Computed values

Within r²SCAN+rVV10, a Cl atom (bonded to Ga of the surface) of the adsorbed product of the step TiCl4 → TiCl3* + Cl* on bare GaAs(110) (coverage 0.74 per nm²) (remark: the product may have lower forms) is found to have a d(Cl–Ga_surf) of 2.19 Å and a vertical distance above the highest heavy atom of the adsorbate-free surface of 1.5 Å.